Simulation summary

Formula  Symmetry  System  Method  Remark  Result
Mo3Si5C8  #156  +2% isotropic strain within the (10-10) plane  PW91  -  density of states N(E) averaged over approximately E_F ± 0.4 eV 0.405 states/eV per atom
Pd3Ni4Ge4Si  #107  -1% isotropic strain within the (001) plane  r²SCAN  -  density of states N(E) averaged over approximately E_F ± 0.4 eV 0.387 states/eV per atom; energy relative to the unstrained structure 2.140 meV/atom; average in-plane stress (σ_xx + σ_yy)/2 (tensile > 0) -2.417 GPa
NiCo3Si8  #65  -  LDA  -  density of states N(E) averaged over approximately E_F ± 0.4 eV 0.263 states/eV per atom
TaW2MoS8  #187  +1% (0001) biaxial strain, out-of-plane dimension fixed  GFN1-xTB (tight binding)  -  density of states N(E) averaged over approximately E_F ± 0.4 eV 0.242 states/eV per atom; energy relative to the unstrained structure 2.354 meV/atom; average in-plane stress (σ_xx + σ_yy)/2 (tensile > 0) 2.119 GPa
PdSe2  Pa-3  +3% biaxial strain in the (010) plane, other dimensions held  r2SCAN+rVV10  -  density of states N(E) averaged over approximately E_F ± 0.4 eV 0.585 states/eV per atom; energy relative to the unstrained structure 19.94 meV/atom; average in-plane stress (σ_xx + σ_yy)/2 (tensile > 0) 4.917 GPa
pyrite-type ruthenium(IV) oxide  -  -  PBE  -  density of states N(E) averaged over approximately E_F ± 0.4 eV 0.500 states/eV per atom
ZrNbTi2O8  #21  -  PBE  doubtful  density of states N(E) averaged over approximately E_F ± 0.4 eV 0.351 states/eV per atom; spin polarization around the Fermi energy 40.15 %
Au3CuSn4  Pmma  +1% uniaxial strain along [001]  revPBE  -  density of states N(E) averaged over approximately E_F ± 0.4 eV 0.361 states/eV per atom
RuCo5  #164  -3.6% isotropic strain within the (0001) plane  LDA  -  density of states N(E) averaged over approximately E_F ± 0.4 eV 1.161 states/eV per atom; spin polarization around the Fermi energy -23.47 %; largest on-site spin moment 1.534 Bohr magnetons
Ga7SbAs8  #6  using the Ga7AlAs8 cell parameters  PBEsol  -  density of states N(E) averaged over approximately E_F ± 0.4 eV 0.198 states/eV per atom
Pb2Si4C3Ge3  #156  -  PBE+SOC  -  density of states N(E) averaged over approximately E_F ± 0.4 eV 0.118 states/eV per atom
TiMo2SnSe8  #12  -  r2SCAN+SOC  -  density of states N(E) averaged over approximately E_F ± 0.4 eV 0.469 states/eV per atom
NbWTi2O8  Cm  -  LDA+U  -  density of states N(E) averaged over approximately E_F ± 0.4 eV 0.198 states/eV per atom
Ta3WC2  #164  P-3m1 chemical order, 25% hetero-pairs  PBEsol  -  density of states N(E) averaged over approximately E_F ± 0.4 eV 0.308 states/eV per atom; ΔE relative to the P3m1 configuration -0.127 meV/atom
B2AlSb3  #156  -  LDA  doubtful  density of states N(E) averaged over approximately E_F ± 0.4 eV 0.119 states/eV per atom
Ta4NbCr3C4  #6  [001], [010] shear strain component = +1.8%  r²SCAN  -  density of states N(E) averaged over approximately E_F ± 0.4 eV 0.534 states/eV per atom; energy relative to the unstrained structure 2.064 meV/atom; shear stress τ 2.979 GPa